Calculated properties

Formula & Case & Theory & Remark & Result \\
\hline
amorphous In-Ga oxide (In:Ga = 1:5) & O atom (bonded to 3 Ga; 2.51 Å from the defect) at an O vacancy holding one H (charge -1; as H on metal; the missing O was bonded to 1 In and 2 Ga; nearest metals Ga at 1.6 Å, In at 1.7 Å, Ga at 2.2 Å, Ga at 3.3 Å and In at 3.4 Å) & LAK on r2SCAN geometries & such values missed their lab check; a learned potential made the glass; metals trap two of the electrons, and in HSE06 such forms are almost never as stable as charge +1; includes a lasting rearrangement of the glass & quadrupole coupling C_Q of ¹⁷O 3.95 MHz \\
amorphous oxide of In and Zn in the atomic ratio 1:2 & O atom (bonded to 2 In and 2 Zn; 3.13 Å from the defect) at interstitial H (charge -1; as H on metal; nearest metals Zn at 1.6 Å, Zn at 1.7 Å, In at 2.8 Å, Zn at 2.8 Å and Zn at 3.3 Å) & LAK on r2SCAN geometries & such values missed their lab check; a learned potential made the glass; usually not the lowest form at this charge & quadrupole coupling C_Q of ¹⁷O 2.40 MHz \\
amorphous oxide of In and Ga in the atomic ratio 2:1 & O atom (bonded to 2 In and 2 Ga at 1.91 to 2.52 Å), sample 4, generated by quenching, no defect introduced & r2SCAN & such values missed their lab check; a learned potential made the glass & quadrupole coupling C_Q of ¹⁷O 4.07 MHz; field-gradient asymmetry η 0.86 \\